Simulation summary

GW (G₀W₀@PBEsol) run on Ca3 Cd1 O4 (space group Cmmm, no. 65), under uniaxial strain of -0.5% in the [100] direction finished: calculated bandgap = 4.19 eV
HSE06@PBE run on Se2 Sr1 (space group I4/mcm, no. 140), using the SrS2 cell parameters finished: calculated bandgap = 1.20 eV